First-principles data

ErCuW2O8 in P2/c, monoclinic; r2SCAN shifted to the HSE06 gap; refractive index at 589 nm (along b): 2.50; refractive index at 589 nm (at 35° from a): 2.75; refractive index at 589 nm (at 11° from c): 3.05
C6H14I4N2O2Zn in P-1, triclinic; r2SCAN+rVV10; nearest neighbours (H–O): 0.97 Å; nearest neighbours (N–H): 1.03 Å; nearest neighbours (H–C): 1.08 Å; nearest neighbours (C–C): 1.38 Å; nearest neighbours (H–I): 2.56 Å; nearest neighbours (Zn–I): 2.61 Å
Sr2VO4 in P21/c; r2SCAN+U; mean Bader charge (Sr): 1.62 e; mean Bader charge (V): 2.02 e; mean Bader charge (O): -1.31 e
CaHf4S8 in R-3m, rhombohedral; r²SCAN (remark: metallic, and in good metals electrons carry most of the heat); bulk over shear modulus: 1.40; longitudinal sound speed: 4.09 km/s; transverse sound speed: 2.47 km/s; mean sound speed: 2.73 km/s; Debye temperature: 286 K; minimum lattice thermal conductivity: 0.62 W/(m K)